Computed values

## MnFe5CoGe (P2/m, #10), +1% biaxial strain in the (100) plane
HSE06 hybrid DFT results
calculated Eg: 0.00 eV

## Fe5Mn3 (I4/mmm)
MACE-MPA-0 (machine-learned potential) results
Voigt–Reuss–Hill shear modulus: 83.77 GPa
Young's modulus (Voigt–Reuss–Hill average): 199.3 GPa
elastic stiffness coefficient c11: 265.3 GPa
elastic stiffness coefficient c12: -23.19 GPa
elastic stiffness coefficient c13: 83.71 GPa
elastic stiffness coefficient c33: 144.8 GPa